Calculated properties

According to GGA-PBEsol, GeSi2O6 (C222) has an average volume per atom of 14.6 Å³/atom. According to vdW-DF-cx, NbTaO5 (P21/m) has an average volume per atom of 13.9 Å³/atom.